Relaxed structures from a DFT study of the gas-phase ligand exchange GaF3 + Al(N(CH3)2)3 → Ga(N(CH3)2)F2 + Al(N(CH3)2)2F

They can include metastable forms and fragments. Learned potentials proposed many of the starting structures.

The products' complex (1 Al, 6 C, 3 F, 1 Ga, 18 H and 3 N atoms, singlet), relaxed in ωB97X-D3(BJ):
32
pbc="F F F"
Ga 1.451 -0.591 -1.384
F 1.16 -2.337 -1.359
F 2.727 0.004 -2.447
F -0.334 2.336 0.611
Al -0.278 0.685 0.34
C -0.091 1.619 -2.362
H 0.745 2.211 -1.966
H 0.115 1.4 -3.422
H -1.003 2.234 -2.291
N -0.253 0.369 -1.59
C -1.37 -0.429 -2.125
H -1.443 -1.387 -1.596
H -1.219 -0.638 -3.197
H -2.322 0.112 -2.003
C 1.876 -0.911 1.488
H 1.715 -0.488 2.493
H 1.222 -1.783 1.368
H 2.922 -1.251 1.414
N 1.583 0.096 0.453
C 2.526 1.231 0.552
H 2.312 1.979 -0.223
H 3.565 0.888 0.42
H 2.431 1.724 1.532
C -2.385 0.254 2.184
H -3.433 0.033 1.894
H -2.276 1.349 2.231
H -2.242 -0.143 3.209
N -1.435 -0.315 1.248
C -1.543 -1.755 1.153
H -2.55 -2.074 0.813
H -0.814 -2.17 0.437
H -1.361 -2.25 2.128
